Task: estimate the r²SCAN result for ZnSeO<sub>3</sub> in Pnma.
Answer: highest polar longitudinal frequency 798 cm-1

Task: estimate the r²SCAN result for CaCu<sub>2</sub>SiS<sub>4</sub> in I-42m.
Answer: highest polar longitudinal frequency 550 cm-1

Q: What does r²SCAN give for NaNbO<sub>2</sub> in P6<sub>3</sub>/mmc?
A: The highest polar longitudinal frequency is 704 cm-1.

Task: estimate the r²SCAN result for Lu<sub>3</sub>Ga<sub>5</sub>O<sub>12</sub> garnet.
Answer: highest polar longitudinal frequency 726 cm-1

Task: estimate the r²SCAN result for RbZr2(PO4)3 in R-3c.
Answer: highest polar longitudinal frequency 1217 cm-1

Q: What does r²SCAN give for MgZn<sub>2</sub>WN<sub>4</sub> in I-42m?
A: The highest polar longitudinal frequency is 839 cm-1.

Q: What does r²SCAN give for KYP4O12 in P21?
A: The highest polar longitudinal frequency is 1337 cm-1.

Task: estimate the r²SCAN result for BaMgAsF in P4/nmm.
Answer: highest polar longitudinal frequency 331 cm-1

Task: estimate the r2SCAN and r2SCAN+rVV10 result for pyrite-type CdSe2 in Pa-3.
Answer: highest polar longitudinal frequency 169 cm-1

Q: What does r²SCAN give for K<sub>2</sub>CdAu<sub>4</sub>S<sub>4</sub> in Ibam?
A: The highest polar longitudinal frequency is 359 cm-1.

Q: What does r²SCAN give for MgCrO<sub>4</sub> in C2/m?
A: The highest polar longitudinal frequency is 1087 cm-1.

Q: What does r²SCAN give for Ba2HfO4 in I4/mmm?
A: The highest polar longitudinal frequency is 640 cm-1.